First-principles data

Crystal; Symmetry; Functional; Result
HfZrB4; Pmmm; r²SCAN; "nearest-neighbour B–B distance 1.81 Å; closest Hf–B contact distance 2.52 Å; closest Zr–B contact distance 2.53 Å"
CeRb3P2Se8; P2_1/c; HSE06; theoretical smallest direct band-gap energy Eg,dir 2.37 eV